* NbHfSe₄ in P2/m, monoclinic: PBE+D3(BJ) mean interlayer distance 6.050 Å
* Ga₂In₂PAs₂Sb in Pm, monoclinic: LAK V/N 27.8 A^3/atom
* LiInTe₂ (lithium indium telluride) in P3m1, trigonal, (112̄0) face, film 4.6 angstroms in thickness: PET-OMat-S+D3(BJ) (machine-learned potential) surface formation energy 0.34 J/m2
* Nb₄Ta₄SiCN₄ in C222, orthorhombic: LAK theoretical energy gap 0.00 eV
* Ti2CN in Imm2: SCAN (remark: doubtful) near-Fermi-level density of states (DOS, window half-width ≈ 0.4 eV) 0.553 states/eV per atom
* TiSnSe4 in Imma: SevenNet-0 (machine-learned potential) wavenumber of the lowest-lying optical phonon at the Brillouin zone centre (negative if imaginary) 35.93 cm-1
* CrCo in P4/mmm: GGA-PBEsol formation energy from the elements 0.00 eV atom⁻¹
* Ti₃LiS₆ in P3̄m1, trigonal, Zr_{Ti} center (site 1 of 2), substituted fraction x = 1/12: r²SCAN near-Fermi-level density of states (DOS, window half-width ≈ 0.4 eV) 0.334 states/eV per atom
* Na₆SO₅ in P3, trigonal: GGA-PBEsol electron effective mass m* 0.60 mₑ
* Al₃As₂Sb in I4̄m2, tetragonal: HSE theoretical energy gap 1.86 eV
* Bi₃SbAs₂Se₃Te₆, 2D form: HSEsol theoretical energy gap 0.85 eV
* tetragonal zinc orthotitanate, V_{Ti} (q = 0) center, 28-atom supercell, referenced to the pure elements: PET-OMat-S (machine-learned potential) defect formation energy 13.10 eV